DFT results

r²SCAN gives the (103) surface of NdPdSb2 (P4/nmm) an E_vac − EF of 4.1 eV.
r2SCAN, for the best-conducting or the mean polarisation gives calcium thorium phosphide (CaTh3P4) (Pm-3m, No. 221) a lowest plasmon energy ħω_p (highest-conductivity or averaged polarization) of 1.36 eV.